Calculated properties

Task: estimate the GGA-PBEsol result for a (110) slab of tetragonal CrGeO$_{4}$ [I4$_{1}$md] (d$_{slab}$ = 6.6 Å).
Answer: density of states within about 0.2 eV of the Fermi level 0.322 states/eV per atom, spin polarisation near the Fermi level 100 % and largest spin moment on one atom 2.082 μB